Simulation summary

[r²SCAN+rVV10 shifted to the HSE06 gap] Rb2CdUSe4 (P2/m): calculated blueshift of the absorption onset from the bandgap = 0.52 eV, optical absorption edge at 10 μm⁻¹ (direct transitions only) = 3.23 eV, direct optical absorption coefficient α at λ = 589 nm = 0.00 per μm, η_max of an ideal 0.5 μm thick solar cell (direct transitions only) = 5.1 %
[r²SCAN] Nb3V2W2 (C2/m): ΔE_f = 0.0 eV/atom
[r²SCAN] Sc3Ir4Ga (Pmmm): colour parameter L* = 74, CIE a* = 2, CIE b* = 6, C* = 6
[r²SCAN+rVV10] YAgS2 (R-3m): absolute value of the nuclear quadrupole coupling constant of sulfur = 9.07 MHz, highest S NQR frequency = 4.53 MHz